Within MACE-MPA-0 (machine-learned potential), a V<sub>In</sub><sup>×</sup> center in Y<sub>5</sub>Ag<sub>2</sub>In (I4/mcm) (32-atom cell, from the pure elements) is found to have a defect formation energy of 2.54 eV.
Within PBEsol, a V<sub>O</sub><sup>×</sup> center in Sc<sub>3</sub>GaO (P6<sub>3</sub>/mmc) (30-atom cell, from the pure elements) is found to have a defect formation energy of 6.26 eV.
Within PBEsol, a H<sub>i</sub><sup>×</sup> center in BaAu<sub>2</sub>O<sub>2</sub> (I4<sub>1</sub>/amd) (30-atom cell, from the pure elements) (remark: doubtful) is found to have a defect formation energy of 0.55 eV.
Within PBEsol, a V<sub>Rb</sub><sup>×</sup> center in Rb<sub>2</sub>OsO<sub>2</sub>F<sub>4</sub> (C2/m) (36-atom cell, from the pure elements) is found to have a defect formation energy of 3.97 eV.
A Rh<sub>Zr</sub><sup>×</sup> center in ZrRhAl<sub>5</sub> (P4/mmm) (28-atom cell, from the pure elements) was studied in LDA (remark: doubtful: it includes the strain energy of another functional's geometry), where its defect formation energy equals 1.18 eV.
Within PBEsol, a V<sub>O</sub><sup>×</sup> center (next to 2 Fe) in Pb<sub>2</sub>FeNbO<sub>6</sub> (Amm2) (30-atom cell, from the pure elements) (remark: not the ground state) is found to have a defect formation energy of 3.25 eV.
Within r²SCAN+SOC, a v<sub>W</sub><sup>×</sup> center (site 1 of 2) in VW<sub>3</sub>Cr<sub>2</sub>B<sub>4</sub> (C2) (30-atom cell, from the pure elements) (remark: doubtful: it includes the strain energy of another functional's geometry) is found to have a defect formation energy of 2.91 eV.
Within r2SCAN, a V<sub>Pb</sub><sup>×</sup> center (next to 5 Se and 1 Te) in Pb<sub>5</sub>SSe<sub>3</sub>Te (I4mm) (30-atom cell, from the pure elements) is found to have a defect formation energy of 2.66 eV.
A V<sub>Ag</sub><sup>×</sup> center (site 1 of 2) in Ag<sub>2</sub>CdSnS<sub>4</sub> (Pm) (32-atom cell, from the pure elements) was studied in PBEsol, where its defect formation energy equals 0.85 eV.
Within r2SCAN, a La<sub>i</sub><sup>×</sup> center in Mg<sub>2</sub>La<sub>3</sub>Pt<sub>2</sub>AuIn (Amm2) (36-atom cell, from the pure elements) is found to have a defect formation energy of 3.04 eV.
Within HSE06, a V<sub>Cd</sub><sup>×</sup> center in rhombohedral cadmium metastannate (40-atom cell, from the pure elements) (remark: doubtful: it includes the strain energy of another functional's geometry) is found to have a defect formation energy of 7.27 eV.
A S<sub>i</sub><sup>×</sup> center in BSF (P2<sub>1</sub>/m) (24-atom cell, from the pure elements) was studied in SevenNet-l3i5 (machine-learned potential) (remark: doubtful: it includes the strain energy of another functional's geometry), where its defect formation energy equals 1.60 eV.
Within rev-vdW-DF2, a neutral Ge vacancy (next to 3 Pd) in La2PdCuGe2 (P-6m2) (24-atom cell, from the pure elements) (remark: doubtful: it includes the strain energy of another functional's geometry) is found to have a defect formation energy of 1.99 eV.
A V<sub>Se</sub><sup>×</sup> center (site 1 of 3) in Hf<sub>2</sub>Sn<sub>2</sub>S<sub>5</sub>Se<sub>3</sub> (Pm) (24-atom cell, from the pure elements) was studied in mBEEF (remark: doubtful: it includes the strain energy of another functional's geometry), where its defect formation energy equals 1.33 eV.
A S<sub>i</sub><sup>×</sup> center in RbAlS<sub>2</sub> (C2) (32-atom cell, from the pure elements) was studied in HSE06 (remark: doubtful: it includes the strain energy of another functional's geometry), where its defect formation energy equals 0.20 eV.
Within MACE-MPA-0 (machine-learned potential), a Pt<sub>Mg</sub><sup>×</sup> center in MgPt<sub>2</sub>Si<sub>2</sub> (C2/m) (30-atom cell, from the pure elements) is found to have a defect formation energy of 1.09 eV.